| Crystal | Case | Method | Remark | Result |
|---|---|---|---|---|
| clean (100)-oriented TiN surface | surface Ti atom (bonded to 5 N, and to I of the adsorbate; 0.1 Å below the adsorbate-free surface's top heavy atom; one of 2 alike) beside the adsorbed product of the step SiH2I2 → SiH2I* + I*, 0.86 nm⁻² coverage | r²SCAN ΔSCF on r²SCAN+rVV10 geometries | its lab check passed, but had no case like this; the program warned about the relaxation's electronic state; its calibration, in a metal, may not carry over; the product may have lower forms | Ti 2p3/2 core-level binding energy relative to E_F (calibrated against one experimental peak) 454.94 eV |
| hydroxylated anatase TiO2 (001) facet with 4.7 singly coordinated OH groups per nm² | surface Ti atom (bonded to 6 O, and to O of the adsorbate; 3.9 Å below the adsorbate-free surface's top heavy atom) beside adsorbed atomic O, 0.78 nm⁻² coverage | r²SCAN ΔSCF on r²SCAN+rVV10 geometries | the real surface's full reconstruction is left out; its calibration, in a metal, may not carry over; a bond of the surface opens; less sure for a transition metal in a compound | Ti 2p3/2 core ionization energy (relative to the vacuum level of the surface with no adsorbate, calibrated using one experimental peak) 463.43 eV |
| clean C54-TiSi2(001) | surface Ti atom (bonded to 8 Si, and to N of the adsorbate; 0.2 Å above the adsorbate-free surface's top heavy atom; one of 2 alike) beside intact adsorbed ZrCp(NMe2)3, 0.64 nm⁻² coverage | PBEsol ΔSCF on r²SCAN+rVV10 geometries | its lab check passed, but had no case like this; the thin slab distorts; the surface is metastable, as it has a lower form; its calibration, in a metal, may not carry over; at best metastable, as a reacted form is lower | Ti 2p3/2 core-level binding energy relative to E_F (calibrated against one experimental peak) 454.08 eV |